r2SCAN+rVV10 run on OH-terminated amorphous SiO2 (4.1 OH nm⁻²), reaction O-H* + Mo(NtBu)2(NMe2)2 → O-Mo(NtBu)2(NMe2)* + HNMe2 (Mo(NtBu)2(NMe2)2 = bis(tert-butylimido)bis(dimethylamido)molybdenum) at a full inhibitor layer of trimethoxy(propyl)silane (bound by Si(nPr)(OMe)3 + H* → SiC5H13O2* + CH4O; 2.8 per nm²), simulation cell cross-section 1.45 nm² (remark: not checked against measurements; from a constrained structure, not a true saddle; one patch of a glass that a learned potential made; the slab has a lower form) finished: transition-state energy referenced to the reactants at infinite separation = 4.09 eV, activation barrier relative to the adsorbed state = 4.91 eV